DFT results

Calculations on Cr5KTe8 [C2/m] with r2SCAN+rVV10 yield a magnitude of ms(Cr) with SOC of 3.20 μ_B, a magnitude of ms(Te) with SOC of 0.17 μ_B and a total spin mag. moment incl. SO coupling of 15.17 μB per formula unit.
Calculations on α-CuI2O6 with r2SCAN yield a magnitude of ms(Cu) with SOC of 0.69 μ_B.
Calculations on CuPt3Ni2 [P4/mmm] with r2SCAN yield a magnitude of ms(Ni) with SOC of 0.99 μ_B and a total spin mag. moment incl. SO coupling of 2.80 μB per formula unit.
Calculations on filled skutterudite Fe4LaSb12 with r2SCAN yield a magnitude of ms(Fe) with SOC of 1.14 μ_B.
With r2SCAN, we obtain for Pt6MnTa [P4/mmm] a magnitude of ms(Mn) with SOC of 4.23 μ_B, a magnitude of ms(Pt) with SOC of 0.12 μ_B and a total spin mag. moment incl. SO coupling of 4.97 μB per formula unit.
With r2SCAN, we obtain for SnZnCe [P63/mmc] a magnitude of ms(Ce) with SOC of 1.02 μ_B.
Calculations on C20H16N4O16Yb2 [P-1] with r2SCAN+rVV10 yield a magnitude of ms(Yb) with SOC of 0.86 μ_B.
With r2SCAN+rVV10, we obtain for CuGdRaSe3 [Cmcm] a magnitude of ms(Gd) with SOC of 6.94 μ_B.
With r2SCAN+rVV10, we obtain for Ta2RbSe4 [C2/m] a magnitude of ms(Ta) with SOC of 0.18 μ_B.
Calculations on K3LiPu2S6 [C2/m] with r2SCAN+rVV10 yield a magnitude of ms(Pu) with SOC of 3.82 μ_B and a total spin mag. moment incl. SO coupling of 7.72 μB per formula unit.
Calculations on CuTlRbBr6 [P1] with r2SCAN+rVV10 yield a magnitude of ms(Cu) with SOC of 0.49 μ_B.
Calculations on InPuSn2Br8 [P2/m] with r2SCAN+rVV10 yield a magnitude of ms(Pu) with SOC of 4.64 μ_B and a total spin mag. moment incl. SO coupling of 4.85 μB per formula unit.
With r2SCAN+rVV10, we obtain for BaYNiTe3 [C2/m] a magnitude of ms(Ni) with SOC of 0.81 μ_B.
With r2SCAN+rVV10, we obtain for Nb3IBr7 [P3m1] a magnitude of ms(Nb) with SOC of 0.18 μ_B.
With r2SCAN, we obtain for PuCd2AgO6 [R3] a magnitude of ms(Pu) with SOC of 1.18 μ_B.
With r2SCAN, we obtain for Zn3Au2Ti [C2/m] a magnitude of ms(Ti) with SOC of 0.75 μ_B.